Simulation summary

Q: What does HSE06-D3(BJ)//r²SCAN+rVV10 give for the reaction O-H* + SiH2Me2 → O-SiHMe2* + H2 (first ligand exchange) on (101) surface of α-cristobalite SiO₂ with 4.9 Q³ silanols per nm² (1.63 nm² surface cell) (remark: not checked against measurements)?
A: The initial-state adsorption energy ΔE_ads (negative if energetically favourable) is -0.46 eV, the E(separated products) − E(separated reactants) is -1.20 eV, the energy of the adsorbed products relative to the separated reactants, prior to desorption is -1.27 eV and the E_des of the gas-phase product is 0.07 eV.